clean Mo(100) surface after addition of 7.6 F/nm², recoil ejection of F from the surface, primary knock-on atom F, 0.01 Å deeper than the outermost atom, 2 F–Mo bonds to the slab, directed along the normal toward vacuum, 0.79 nm² cell, 0 K
functional: r2SCAN molecular dynamics
remark: this method missed its lab check on differences between elements' cohesive energies; the fragment may still share charge with the slab where its flight was stopped; from the kinematics of one elastic head-on hit from behind, so not a sputtering threshold
minimum He ion energy needed to transfer the threshold recoil energy: 10.1 eV
minimum Ne ion energy needed to transfer the threshold recoil energy: 5.82 eV
minimum Ar ion energy needed to transfer the threshold recoil energy: 6.65 eV
minimum Kr ion energy needed to transfer the threshold recoil energy: 9.64 eV
minimum Xe ion energy needed to transfer the threshold recoil energy: 13.2 eV
critical electron-beam energy for recoil ejection: 48.1 keV

surface of amorphous InGaZnO<sub>4</sub>, initially bare, with 0.9 HCl per nm² added, recoil ejection of Cl from the surface, outward normal impulse on an outermost chlorine atom bound to the surface via 2 zinc neighbors, 1.16 nm² simulation cell at 0 K
functional: r2SCAN molecular dynamics
remark: not checked against measurements; the fragment may still share charge with the slab where its flight was stopped; not converged with the k-mesh; a learned potential made the glass; from the kinematics of one elastic head-on hit from behind, so not a sputtering threshold
minimum He ion energy needed to transfer the threshold recoil energy: 13.0 eV
minimum Ne ion energy needed to transfer the threshold recoil energy: 5.13 eV
minimum Ar ion energy needed to transfer the threshold recoil energy: 4.76 eV
minimum Kr ion energy needed to transfer the threshold recoil energy: 5.67 eV
minimum Xe ion energy needed to transfer the threshold recoil energy: 7.08 eV
critical electron-beam energy for recoil ejection: 71.6 keV

bare cubic TaN(100), recoil ejection of Ta from the surface, primary knock-on atom Ta, 0.35 Å deeper than the outermost atom, 5 Ta–N bonds to the slab, directed along the normal toward vacuum, 0.77 nm² cell, 0 K
functional: r2SCAN molecular dynamics
remark: not checked against measurements; r2SCAN probably overstates the slab's magnetism; from the kinematics of one elastic head-on hit from behind, so not a sputtering threshold
minimum He ion energy needed to transfer the threshold recoil energy: 109 eV
minimum Ne ion energy needed to transfer the threshold recoil energy: 25.6 eV
minimum Ar ion energy needed to transfer the threshold recoil energy: 15.6 eV
minimum Kr ion energy needed to transfer the threshold recoil energy: 10.7 eV
minimum Xe ion energy needed to transfer the threshold recoil energy: 9.47 eV
critical electron-beam energy for recoil ejection: 508 keV

Cl-doped ML MoS<sub>2</sub>, 1.4 nm⁻² of Cl on S sites, recoil ejection of Mo from the surface, outward normal kick, Mo site with 5 Mo-S and 1 Mo-Cl bonds to the surface, 1.77 Å down from the uppermost atom, 1.40 nm² surface cell at 0 K
functional: r2SCAN molecular dynamics
remark: not checked against measurements; it probably has to squeeze past another atom; from the kinematics of one elastic head-on hit from behind, so not a sputtering threshold
minimum He ion energy needed to transfer the threshold recoil energy: 99.4 eV
minimum Ne ion energy needed to transfer the threshold recoil energy: 26.6 eV
minimum Ar ion energy needed to transfer the threshold recoil energy: 18.4 eV
minimum Kr ion energy needed to transfer the threshold recoil energy: 15.4 eV
minimum Xe ion energy needed to transfer the threshold recoil energy: 15.7 eV
critical electron-beam energy for recoil ejection: 461 keV

rearranged amorphous Al<sub>2</sub>O<sub>3</sub> with F, recoil ejection of Al from the surface, outward normal kick, Al site with 3 Al-O and 1 Al-F bonds to the surface, 2.74 Å down from the uppermost atom, 1.11 nm² surface cell at 0 K
functional: r2SCAN molecular dynamics
remark: not checked against measurements; it probably comes clear as an ion, and the cost of making it neutral is counted; a learned potential made the glass; from the kinematics of one elastic head-on hit from behind, so not a sputtering threshold
minimum He ion energy needed to transfer the threshold recoil energy: 44.9 eV
minimum Ne ion energy needed to transfer the threshold recoil energy: 20.6 eV
minimum Ar ion energy needed to transfer the threshold recoil energy: 21.0 eV
minimum Kr ion energy needed to transfer the threshold recoil energy: 27.4 eV
minimum Xe ion energy needed to transfer the threshold recoil energy: 35.7 eV
critical electron-beam energy for recoil ejection: 207 keV

Si(100)-(2×1), with one H on each dimer atom, then modified (H replaced by I: 3.4 per nm²), recoil ejection of I from the surface, kick along the outward normal to the I atom, which has 1 I-Si bond to the surface and is outermost, 1.18 nm² cell at 0 K
functional: r2SCAN molecular dynamics
remark: this method missed its lab check on differences between elements' cohesive energies; from the kinematics of one elastic head-on hit from behind, so not a sputtering threshold
minimum He ion energy needed to transfer the threshold recoil energy: 35.3 eV
minimum Ne ion energy needed to transfer the threshold recoil energy: 8.84 eV
minimum Ar ion energy needed to transfer the threshold recoil energy: 5.75 eV
minimum Kr ion energy needed to transfer the threshold recoil energy: 4.37 eV
minimum Xe ion energy needed to transfer the threshold recoil energy: 4.19 eV
critical electron-beam energy for recoil ejection: 202 keV

clean Ge(100)-p(2×2) (buckled dimers) + 4.7 HCl/nm², recoil ejection of Cl from the surface, primary knock-on atom Cl in the topmost position, 1 Cl–Ge bond to the slab, directed along the normal toward vacuum, 1.28 nm² cell, 0 K
functional: r2SCAN molecular dynamics
remark: this method missed its lab check on differences between elements' cohesive energies; from the kinematics of one elastic head-on hit from behind, so not a sputtering threshold
minimum He ion energy needed to transfer the threshold recoil energy: 11.1 eV
minimum Ne ion energy needed to transfer the threshold recoil energy: 4.39 eV
minimum Ar ion energy needed to transfer the threshold recoil energy: 4.08 eV
minimum Kr ion energy needed to transfer the threshold recoil energy: 4.86 eV
minimum Xe ion energy needed to transfer the threshold recoil energy: 6.07 eV
critical electron-beam energy for recoil ejection: 61.9 keV

one-layer-thick 2D WSe<sub>2</sub>, recoil ejection of Se from the surface, Se on top of the slab, bound to the surface by 3 Se-W bonds, kicked 50° off the outward normal along a random unobstructed azimuth, 1.51 nm² lateral cell, 0 K
functional: r2SCAN molecular dynamics
remark: it passes close to another atom; from the kinematics of one elastic head-on hit from behind, so not a sputtering threshold
minimum He ion energy needed to transfer the threshold recoil energy: 37.2 eV
minimum Ne ion energy needed to transfer the threshold recoil energy: 10.5 eV
minimum Ar ion energy needed to transfer the threshold recoil energy: 7.66 eV
minimum Kr ion energy needed to transfer the threshold recoil energy: 6.85 eV
minimum Xe ion energy needed to transfer the threshold recoil energy: 7.29 eV
critical electron-beam energy for recoil ejection: 205 keV

Cl-covered monoclinic HfO<sub>2</sub>(-111) with 2.3 terminal (on-top) and 6.9 bridging Cl per nm², recoil ejection of O from the surface, primary knock-on atom O, 2.20 Å deeper than the outermost atom, 3 O–Hf bonds to the slab, directed along the normal toward vacuum, 1.31 nm² cell, 0 K
functional: r2SCAN molecular dynamics
remark: not checked against measurements; it passes close to another atom; from the kinematics of one elastic head-on hit from behind, so not a sputtering threshold
minimum He ion energy needed to transfer the threshold recoil energy: 17.0 eV
minimum Ne ion energy needed to transfer the threshold recoil energy: 11.0 eV
minimum Ar ion energy needed to transfer the threshold recoil energy: 13.3 eV
minimum Kr ion energy needed to transfer the threshold recoil energy: 20.2 eV
minimum Xe ion energy needed to transfer the threshold recoil energy: 28.1 eV
critical electron-beam energy for recoil ejection: 74.1 keV

clean W(110) surface after addition of 21.2 O/nm², recoil ejection of O from the surface, primary knock-on atom O in the topmost position, 1 O–W bond to the slab, directed along the normal toward vacuum, 0.85 nm² cell, 0 K
functional: r2SCAN molecular dynamics
remark: this method missed its lab check on differences between elements' cohesive energies; from the kinematics of one elastic head-on hit from behind, so not a sputtering threshold
minimum He ion energy needed to transfer the threshold recoil energy: 14.0 eV
minimum Ne ion energy needed to transfer the threshold recoil energy: 9.06 eV
minimum Ar ion energy needed to transfer the threshold recoil energy: 10.9 eV
minimum Kr ion energy needed to transfer the threshold recoil energy: 16.6 eV
minimum Xe ion energy needed to transfer the threshold recoil energy: 23.1 eV
critical electron-beam energy for recoil ejection: 61.5 keV

reconstructed β-Ga<sub>2</sub>O<sub>3</sub>(010) surface, free of adsorbates, recoil ejection of Ga from the surface, primary knock-on atom Ga, 0.29 Å deeper than the outermost atom, 4 Ga–O bonds to the slab, directed along the normal toward vacuum, 1.37 nm² cell, 0 K
functional: r2SCAN molecular dynamics
remark: not checked against measurements; it probably comes clear as an ion, and the cost of making it neutral is counted; from the kinematics of one elastic head-on hit from behind, so not a sputtering threshold
minimum He ion energy needed to transfer the threshold recoil energy: 67.5 eV
minimum Ne ion energy needed to transfer the threshold recoil energy: 19.9 eV
minimum Ar ion energy needed to transfer the threshold recoil energy: 15.0 eV
minimum Kr ion energy needed to transfer the threshold recoil energy: 14.0 eV
minimum Xe ion energy needed to transfer the threshold recoil energy: 15.3 eV
critical electron-beam energy for recoil ejection: 332 keV